GGA-PBEsol gives SrAg₂Te₂ in P3̄m1 a mean electron effective mass of 0.09 m_e.
GGA-PBEsol predicts that Sr3Zr2PbO9 in P-3m1 has a mean electron effective mass of 0.65 m_e.
GGA-PBEsol predicts that hafnium germanate in P2₁/c has a mean electron effective mass of 0.42 m_e.
HLE16 gives SrCuBiS₃ in P2₁/m (remark: doubtful) a mean electron effective mass of 0.64 m_e.
HISS+SOC predicts that Tl₂TiCl₂Br₄ in C2/m has a mean electron effective mass of 1.74 m_e.
HLE17 predicts that CuAgHgSiS₄ in I4̄ has a mean electron effective mass of 0.24 m_e.
HISS gives InBiO₄ in Cmmm a mean electron effective mass of 0.18 m_e.
HSEsol gives an isolated sheet of SnPt₂Se₆ in P3̄1m (2 monolayers) a mean electron effective mass of 0.75 m_e.
r²SCAN predicts that AgAsO₃ in C2/m has a mean electron effective mass of 0.27 m_e.
r²SCAN gives KRbSn₂SO₂ in C2/m a mean electron effective mass of 0.15 m_e.
MS0 gives AlZrTaO₆ in P4₂nm a mean electron effective mass of 1.22 m_e.
DFT-LDA predicts that an isolated sheet of ordered HfS₁.₅Se₀.₅ in Pm (1 monolayer) (remark: doubtful) has a mean electron effective mass of 0.38 m_e.